Calculated properties

| formula | symmetry | case | method | remark | ionisation energy [eV] |
|---|---|---|---|---|---|
| Ca₂AuO₂Br (112̄0) surface | R3̄m, no. 166 | 5.7 Å thick film | HSE06 | - | 5.02 |
| Li₂HgSiSe₄ (100) surface | I4̄2m, no. 121 | 11.4 Å thick film | EV93 | - | 4.77 |
| BiIn₃S₆ (010) surface | P2₁/m, no. 11 | 7.7 Å thick film | HSE06 | - | 6.71 |
| Cd3Se2Te | Cc | (010) surface, 11.4 Å film | HSE06 | - | 6.03 |
| strontium carbonate (010) surface | P2₁/m, no. 11 | 5.1 Å thick film | HSE06 | - | 7.44 |
| ordered Rb₀.₅Li₀.₅Br (100) surface | Immm, no. 71 | 10.7 Å thick film | PBEsol+D3 | - | 5.89 |
| Pb₃S₂I₂ | - | (110) film, around 12 Å in thickness, indices relative to the ordered structure's axes, outermost Pb exchanged for Ge | HSE06 | - | 6.12 |
| WMoS3Se | P2/m | sheet, 1 layer | TM | doubtful | 5.47 |